First-principles data

r2SCAN meta-GGA run on AlTa4GeC2 (space group P-6m2, no. 187) finished: mean Bader basin volume (Ta) = 14.0 Å³, mean Bader basin volume (Al) = 17.0 Å³, mean Bader basin volume (Ge) = 18.5 Å³, mean Bader basin volume (C) = 11.1 Å³
r2SCAN meta-GGA run on ZnAgLa (space group C2/m, no. 12) finished: permittivity at 633 nm (ε1) = -11, permittivity at 633 nm (ε2) = 14
r2SCAN meta-GGA run on PtRh4La2Ge3 (space group P-4m2, no. 115) finished: interband ε2 (3 eV) = 12, interband ε2 (5 eV) = 8.6
r2SCAN meta-GGA run on Ru3ZrSc2 (space group P-3m1, no. 164) finished: unscreened plasma energy of free electrons = 6.36 eV, least unscreened plasma energy over polarisations = 6.22 eV, lowest plasmon = 11.58 eV, sunlight absorbed by an opaque piece = 43 %, daylight through a 10 nm film = 25 %, width of hyperbolic range = 0.00 eV
r2SCAN meta-GGA run on Al4RuMg (space group Pmma, no. 51) finished: formation energy = -0.4 eV per atom
r²SCAN+rVV10 run on PuAgCs2Cl6 (space group Fm-3m, no. 225) finished: magnetic moment = 0.5 μB per atom
r2SCAN meta-GGA run on In4Ag5 (space group P-1, no. 2) finished: formation energy = 0.0 eV per atom
r2SCAN meta-GGA run on La2Rh2Zn15 (space group R-3m) finished: elastic constant (C11) = 166 GPa, elastic constant (C12) = 55.9 GPa, elastic constant (C13) = 63.1 GPa, elastic constant (C33) = 145 GPa, elastic constant (C44) = 37.2 GPa, elastic constant (C14) = -2.4 GPa
r²SCAN shifted to the HSE06 gap run on AuOCl (space group R-3) finished: computed onset above band gap = 0.13 eV, onset of direct absorption at 10 per μm = 2.93 eV, direct absorption at 589 nm = 0.00 per μm, efficiency of an ideal solar cell 0.5 μm thick by direct absorption = 11.7 %
r²SCAN+rVV10 run on ZnCa2Sb2 (space group P21/c, no. 14) finished: energy above hull = 11 meV/atom, cohesive energy = 3.29 eV/atom, density = 4.66 g/cm³, formation energy with spin-orbit coupling = -0.945 eV/atom
r²SCAN+rVV10 run on Ag2SiTeS4 (space group P1, no. 1) finished: elastic constant (C24) = 5.1 GPa, elastic constant (C25) = -9.3 GPa, elastic constant (C26) = 1.4 GPa, elastic constant (C34) = 7.5 GPa, elastic constant (C35) = -6.0 GPa, elastic constant (C36) = 0.4 GPa
r2SCAN meta-GGA run on Ruddlesden–Popper Ti3La2Na2O10 finished: electron effective mass = 0.66 electron masses
r2SCAN meta-GGA run on IrLa2Si3 (space group P6/mmm, no. 191) finished: interband ε2 (0.5 eV) = 43, interband ε2 (0.75 eV) = 30, interband ε2 (1 eV) = 20, interband ε2 (1.25 eV) = 18, interband ε2 (1.5 eV) = 15, interband ε2 (2 eV) = 22
r2SCAN meta-GGA run on CuHfSi (space group Pnma, no. 62) finished: plasma frequency = 3.35 eV, rms Fermi velocity = 4.07 ×10⁵ m/s, resistivity times mean free path = 18.6 ×10⁻¹⁶ Ω m², lowest plasma frequency = 2.98 eV, highest plasma frequency = 3.95 eV, resistivity times mean free path along best axis = 13.7 ×10⁻¹⁶ Ω m²
r2SCAN meta-GGA run on Zr2AuGa2 (space group C2/m) finished: colour CIELAB (L*) = 74, colour CIELAB (a*) = 2, colour CIELAB (b*) = 3, colour CIELAB (C*) = 4
r2SCAN meta-GGA run on Pt3Sr2 (space group Cmce, no. 64) finished: absorption of a small sphere in water (400 to 700 nm) = 15 μm²/μm³, absorption of a small sphere in water (700 to 1350 nm) = 5.3 μm²/μm³